r2SCAN on HSE06 geometries gives As replacing Si complexed with Si on the C site (As_Si–Si_C) in 4H-SiC [#186] (4H polytype, charge 0, spin 1/2, on the hexagonal site of C and the quasi-cubic site of Si, about Cs symmetry, nucleus: C with 3 Si at 1.87 to 1.88 Å and 1 As at 1.97 Å, 1.97 Å from the atom with the most spin, mean of 2 alike) (remark: this charge is never the stable one) a net spin within the atom's Voronoi cell of 0.115 electrons.
DD-PBE0 on HSE06 geometries predicts that F replacing O complexed with H in an interstitial position (F_O–H_i) in zircon-type ZrSiO4 (charge +1, spin 1/2, about C1 symmetry, nucleus: O with 1 Si at 1.61 Å and 2 Zr at 2.12 to 2.20 Å, 2.12 Å from the atom with the most spin) (remark: this charge is never the stable one) has a ¹⁷O A_iso of 6.24 MHz, an A_dip(¹⁷O) (A∥ = A_iso + 2A_dip) of -3.13 MHz, a ¹⁷O C_Q of 2.90 MHz and a net spin within the atom's Voronoi cell of 0.049 electrons.
DD-r2SCAN gives Ag replacing Zn complexed with an O vacancy (Ag_Zn–V_O) in wurtzite ZnO (N↑ − N↓ equivalent to 0 μB at q = +1 and 1 μB at q = 0) (remark: one charge is never the lowest (negative U); such values missed their lab check) a reorganization energy in charge state +1, from the optimized geometry of charge state 0 of 1.08 eV, a dimensionless Huang–Rhys coupling constant S for the defect relaxing in charge state +1 from its charge 0 geometry of 83, an effective phonon energy ħΩ in charge state +1, along the +1/0 configuration coordinate of 11 meV, an effective phonon energy ħΩ in charge state 0, along the +1/0 configuration coordinate of 17 meV and an emission bandwidth at 0 K for hole capture by a center of charge 0 of 0.36 eV.
RPBE//rev-vdW-DF2 gives the reaction CH* → C* + H* on Si-terminated tetragonal WSi2(112) precovered with 4.8 F per nm² (A = 1.24 nm²) (remark: not checked against measurements; the surface itself rearranges) a ΔE_rxn (species adsorbed separately) of 1.20 eV.
DD-PBE0 on HSE06 geometries predicts that C replacing B complexed with S replacing N (C_B–S_N) in cubic BN (charge state +1, total spin 1/2, approximate point group C3v) has a sum of B atomic spin populations of 0.20 electrons, a sum of C atomic spin populations of 0.49 electrons, a sum of N atomic spin populations of 0.13 electrons and a sum of S atomic spin populations of 0.19 electrons.
ωB97M-V/SMD//B3LYP-D4 predicts that the cleavage of the Si–N bond of the silicon nitride cluster model Si(NHSiH3)(NH2)2-NH2 by HF in aqueous solution (with 3 extra explicit water molecules and 1 M etchant, via an associative route) (remark: this method missed its lab check; ωB97M-V's Si-N barriers are far below those from measured etch rates) has a gas-phase electronic contribution to the activation free energy at 25 °C of -10.9 kJ mol⁻¹, a continuum solvation contribution to ΔG‡ at 25 °C of 42.4 kJ mol⁻¹, a ZPE contribution to ΔG‡ at 25 °C of -8.4 kJ mol⁻¹, a thermal enthalpy term ΔH‡_therm of the Gibbs energy of activation at 25 °C of 2.0 kJ mol⁻¹ and a −TΔ‡S (25 °C) of -5.6 kJ mol⁻¹.
r2SCAN predicts that a single As vacancy near where Al2O3 meets the Ga-terminated (001) face of GaAs (IF 1, upper cation-terminated (001) GaAs face against Al2O3, depth 1.7 Å in GaAs, NN: 4 Ga) (remark: one site in one model; one charge is only metastable; the defect moves or rebonds away from this site; includes a wider rearrangement of the stack; not converged with the cell's size; the same calculation in HSE06 missed its lab check) has a +3/+2 trap level above the GaAs valence band edge of -0.79 eV and a -1/-2 trap level above the GaAs valence band edge of 1.05 eV.
r2SCAN ΔSCF on HSE06 geometries gives an N atom (bonded to 2 Si at 1.62 to 1.65 Å with an angle of 135°; 3.4 Å from the defect's centre; 2.6 Å into the amorphous Si3N4 from the interface) at a Si dangling bond (backed by two N and one O) with As in place of the Si (charge -1; spin moment 1 μB; 0.1 Å into the amorphous Si3N4 from the interface) in a stack of SiO2 film on Si3N4 (remark: atoms' shifts narrowly missed their lab check; one small model of the interface; the mean of any spin-split line) a XPS binding-energy shift of N 1s from the same atom's defect-free value of -2.47 eV.
r2SCAN+rVV10 gives a bilayer of PtSSe (S-Pt-Se from the bottom) on ZrS2 with its upper layer shifted 1/6 of the cell's long diagonal from AbC CaB stacking (sites lettered from the bottom, anions in capitals, strained to a common lattice, AbC AbC is at 1/3) (remark: not checked against measurements) a ΔE_stack vs. AbC AbC of 62.72 meV per unit cell, an interlayer distance between facing atomic planes of 3.317 Å and an electrostatic potential step Δφ across the slab (vacuum above minus below) of 774.1 mV.
LDA on r2SCAN+rVV10 geometries predicts that an (010)-oriented 180° domain boundary in polar orthorhombic Hf0.750Zr0.250O2, space group Pca2_1 (tetragonal order parameter reversed, polar layers in phase, local symmetry Pbca, one randomly generated arrangement with 168 sites) (remark: not checked against measurements) has a mean domain-wall migration barrier for a flat wall moving one step, oxygen staying in its cation tetrahedron of 601 mJ/m².
optB86b-vdW on r2SCAN geometries predicts that Re replacing Ni (Re_Ni) in NiAl [#221] (element-rich limits at μ_i = μ_i(pure element) or where a vacancy formation energy reaches zero, other compounds neglected) (remark: not checked against measurements) has a heat of solution of bulk rhenium at the Ni-rich limit of 1.42 eV and a heat of solution of bulk rhenium at the Al-rich limit of 0.35 eV.
optB88-vdW//rev-vdW-DF2 gives Al(CH3)2 adsorbed on Al/Sc-terminated Al3Sc(111) precovered with 8.6 Cl per nm² (1.16 nm² cell) (remark: the same calculation in rev-vdW-DF2 missed its lab check on clean surfaces; the layer rearranges into a higher form than its reference, and a lower one may exist; it binds differently on the clean surface) a ΔΔE_ads vs. clean surface (positive = weaker binding) of 0.03 eV.